Computed values

* amorphous InGaZnO₄, O atom (bonded to 2 Ga and 1 Zn; to 1 In, 1 Ga and 1 Zn without the defect; 3.45 Å from the defect) at interstitial H (charge -1; as a hydroxyl; nearest metals Ga at 2.4 Å, In at 2.5 Å, In at 2.7 Å, In at 2.9 Å and In at 3.1 Å): r2SCAN (remark: such values missed their lab check; a learned potential made the glass; metals trap two of the electrons, and in HSE06 such forms are almost never as stable as charge +1; includes a lasting rearrangement of the glass) nuclear quadrupole coupling constant C_Q of ¹⁷O 4.41 MHz, electric-field-gradient (EFG) asymmetry η 0.31
* amorphous InZnO_x (In/Zn = 1/5), O atom (bonded to 4 Zn at 1.93 to 1.99 Å), defect-free, quenched sample 2: LAK on r2SCAN geometries (remark: such values missed their lab check; a learned potential made the glass) nuclear quadrupole coupling constant C_Q of ¹⁷O 1.51 MHz
* amorphous In-Ga-Zn oxide (In:Ga:Zn = 5:1:6), O atom (bonded to 4 Zn; 2.91 Å from the defect) at an O vacancy holding one H (charge -1; as H on metal; the missing O was bonded to 2 In and 2 Zn; nearest metals In at 1.6 Å, In at 1.9 Å, In at 2.5 Å, Zn at 2.5 Å and Zn at 2.8 Å): LAK on r2SCAN geometries (remark: such values missed their lab check; a learned potential made the glass; it may ionize in a larger cell; metals trap two of the electrons, and in HSE06 such forms are almost never as stable as charge +1; includes a lasting rearrangement of the glass) nuclear quadrupole coupling constant C_Q of ¹⁷O -1.22 MHz
* a-In–Ga–Zn–O with cation ratio In:Ga:Zn = 10:1:1, O atom (bonded to 2 In and 1 Ga; 2.96 Å from the defect) at an O vacancy holding one H (charge -1; as H on metal; the missing O was bonded to 2 In and 1 Ga; nearest metals Ga at 2.0 Å, In at 2.7 Å, In at 3.0 Å, In at 3.1 Å and In at 3.4 Å): LAK on r2SCAN geometries (remark: such values missed their lab check; a learned potential made the glass; it may ionize in a larger cell; metals trap two of the electrons, and in HSE06 such forms are almost never as stable as charge +1; includes a lasting rearrangement of the glass) nuclear quadrupole coupling constant C_Q of ¹⁷O 4.61 MHz
* amorphous In-Ga oxide (In:Ga = 1:1), O atom (bonded to 1 In and 2 Ga; 3.74 Å from the defect) (the higher in coupling of 2 such) at interstitial H (charge +1; as a hydroxyl; nearest metals Ga at 2.3 Å, Ga at 2.3 Å, Ga at 2.5 Å, Ga at 2.9 Å and In at 3.2 Å): r2SCAN (remark: such values missed their lab check; a learned potential made the glass) nuclear quadrupole coupling constant C_Q of ¹⁷O 5.32 MHz, electric-field-gradient (EFG) asymmetry η 0.18
* amorphous In-Ga-Zn oxide (In:Ga:Zn = 3:1:2), O atom (bonded to 2 In and 1 Ga at 1.83 to 2.43 Å), defect-free, quenched sample 3: HSE06 on r2SCAN geometries (remark: such values missed their lab check; a learned potential made the glass) nuclear quadrupole coupling constant C_Q of ¹⁷O 6.45 MHz
* a-In–Ga–Zn–O with cation ratio In:Ga:Zn = 2:2:1, O atom (bonded to 2 In and 2 Zn at 1.98 to 2.18 Å), defect-free, quenched sample 8: LAK on r2SCAN geometries (remark: such values missed their lab check; a learned potential made the glass) nuclear quadrupole coupling constant C_Q of ¹⁷O 2.86 MHz
* amorphous In-Ga-Zn oxide (In:Ga:Zn = 1:1:2), O atom (bonded to 2 In and 1 Zn at 2.00 to 2.05 Å), defect-free, quenched sample 5: r2SCAN (remark: such values missed their lab check; a learned potential made the glass; the sign means little, as η is near 1) nuclear quadrupole coupling constant C_Q of ¹⁷O 2.61 MHz, electric-field-gradient (EFG) asymmetry η 0.90
* amorphous InZnO_x (In/Zn = 1/2), O atom (bonded to 2 In and 2 Zn; 3.02 Å from the defect) at interstitial H (charge -1; as a hydroxyl; nearest metals Zn at 2.4 Å, Zn at 2.5 Å, In at 2.6 Å, In at 2.6 Å and In at 2.8 Å): r2SCAN (remark: such values missed their lab check; a learned potential made the glass; it may ionize in a larger cell; metals trap two of the electrons, and in HSE06 such forms are almost never as stable as charge +1; includes a lasting rearrangement of the glass) nuclear quadrupole coupling constant C_Q of ¹⁷O 6.51 MHz, electric-field-gradient (EFG) asymmetry η 0.13
* amorphous In-Ga-Zn oxide (In:Ga:Zn = 1:3:2), O atom (bonded to 1 In and 2 Ga; 3.94 Å from the defect) at an O vacancy (charge 0; the missing O was bonded to 1 Ga and 3 Zn; nearest metals Zn at 1.4 Å, Ga at 1.6 Å, Zn at 2.0 Å, Zn at 2.0 Å and Ga at 3.1 Å): r2SCAN (remark: such values missed their lab check; a learned potential made the glass) nuclear quadrupole coupling constant C_Q of ¹⁷O 5.55 MHz, electric-field-gradient (EFG) asymmetry η 0.46
* a-In–Ga–Zn–O with cation ratio In:Ga:Zn = 2:1:1, O atom (bonded to 2 In, 1 Ga and 1 Zn at 1.94 to 2.25 Å), defect-free, quenched sample 6: r2SCAN with semicore states (remark: such values missed their lab check; a learned potential made the glass; the sign means little, as η is near 1) nuclear quadrupole coupling constant C_Q of ¹⁷O 1.98 MHz